## BaTiO3 (P63/mmc)
SevenNet-l3i5 (machine-learned potential) results
formation energy: -3.1 eV per atom
experiment: BaTiO3 (P4mm): formation enthalpy -3.4405 eV/atom (298 K)

## orthorhombic Sr₂SnTiO₆ (No. 25)
SevenNet-0 (machine-learned potential) results
formation energy: -2.7 eV per atom

## orthorhombic Mg₃NiC₄ (No. 71)
DFT-PBEsol results
formation energy: 0.2 eV per atom

## monoclinic BaSrSb₄O₁₂ (No. 10)
DFT-PBEsol results
formation energy: -2.0 eV per atom

## In5P2As2Sb (R3m)
DFT-PBEsol results
formation energy: -0.1 eV per atom

## hexagonal Pd₂BiSn (No. 187)
vdW-DF-cx results
formation energy: -0.4 eV per atom

## HfMo2Si2 (I4/mmm)
DFT-PBE results
formation energy: -0.3 eV per atom

## monoclinic TiMoSi₄ (No. 11)
PET-MAD-S 1.6 (machine-learned potential) results
formation energy: -0.4 eV per atom